DFT results

crystal	space group	case	method	remark	result
Al5Mo	R-3c	Al vacancy	RPBE	the same calculation in r2SCAN missed its lab check on diffusion in compounds	migration barrier perpendicular to the c axis 0.45 eV; activation energy for diffusion in the basal plane (formation + migration), stoichiometric crystal at 300 °C 1.23 eV; migration barrier along c 0.60 eV; activation energy for diffusion along c (formation + migration), stoichiometric crystal at 300 °C 1.38 eV
hexagonal titanium silicon carbide	No. 194	Al interstitial migration	optB86b-vdW on r2SCAN geometries	not checked against measurements; a lower, disordered structure isn't counted	barrier to migration parallel to the (001) plane 0.10 eV; upper bound on the 3D migration barrier 7.49 eV; formation energy of the highest transition state for Al migration, referenced to bulk Al 1.72 eV
diffusion of the Al self-interstitial along the (101)[010] symmetric tilt grain boundary in θ-CuAl2	-	-	DFT-PBEsol	not checked against measurements; the defect's lowest form includes an antisite, and might come apart; a lower structure of the clean boundary exists	migration barrier along [010] 0.54 eV; migration barrier along [1̄01] 0.54 eV; migration barrier along the easiest direction, referenced to bulk -0.33 eV; migration barrier in the easiest direction minus the bulk's, plus the segregation energy -1.04 eV
diffusion of the Al self-interstitial in bulk RuAl	-	-	DFT-PBEsol	the same calculation in r2SCAN missed its lab check; the defect's lowest form includes an antisite, and might come apart; a path might leave an antisite behind	Em 0.33 eV